- Pb2CGe (space group P3m1), at 4 GPa: DFT (LDA) computed energy band gap 0.00 eV
- Cd1 Ga2 Ge1 N4 (space group I-4, No. 82), +1.5% biaxial strain in the (001) plane, other dimensions held: HSE06@PBE computed energy band gap 1.88 eV
- Li2BiNbO6 (space group Amm2): hybrid DFT (HSE06) computed minimum vertical band gap 1.843 eV
- Pt1 Sn4 (space group Ccce, No. 68), -3% uniaxial strain along [001]: MS2 density of electronic states g(E) within roughly 0.2 eV on either side of the Fermi level 0.368 states/eV per atom
- Ga1 In1 Sb2 (space group P3m1, No. 156), -4.5% uniaxial strain along [0001]: DFT-PBEsol V/N 30.8 Å³/atom
- S2 Se2 Ti1 Zr1, two-dimensional crystal, +0.5% uniaxial strain in its plane, at right angles to a shortest lattice vector: DFT-PBE IP 5.64 eV
- Co4 In1 Tl1 (space group P-6m2, No. 187), at 4 GPa: DFT (r2SCAN) density of electronic states g(E) within roughly 0.2 eV on either side of the Fermi level 1.227 states/eV per atom, spin polarisation of the electronic states near the Fermi level -72.72 %, largest atomic spin magnetic moment 1.914 Bohr magnetons
- Hg1 Se2 Te4 Zn5 (space group P3m1, No. 156): hybrid DFT (HSE06) computed energy band gap 1.24 eV